{"formula": "low-density a-InGaZnO4 (ρ = 5.24 g/cm³)", "case": "O atom (neighbours Ga at 1.84 Å (which has 4 O), Ga at 1.88 Å (3 O), In at 2.07 Å (5 O); 2.97 Å from the defect) at an O vacancy (charge 0; the missing O was bonded to 1 In, 1 Ga and 1 Zn; nearest metals Ga at 1.5 Å, Zn at 1.7 Å, In at 2.3 Å, Zn at 3.0 Å and Zn at 3.2 Å)", "xc": "r2SCAN meta-GGA", "remark": "not checked against measurements; a learned potential made the glass; the structure isn't a minimum in HSE06; with the core hole its sign may differ", "initial-state chemical shift of the O 1s binding energy from its mean in the defect-free film [eV]": 0.38, "initial-state O 1s core-level binding energy shift relative to the same atom in the defect-free structure [eV]": -0.29}